With r2SCAN+rVV10, we obtain for SrCuAs (0001) with a TaB2 (10-11) overlayer a shortest film–substrate distance of 2.76 Å and an interface dipole barrier of 2.20 eV.
Calculations on MgS (100) with a Ca2ZnN2 (001) overlayer, lattice match 2 with r2SCAN+rVV10 with HSE06 band edges yield a VBM of Ca2ZnN2 relative to MgS of 2.14 eV and a CBM of Ca2ZnN2 relative to MgS of -0.101 eV.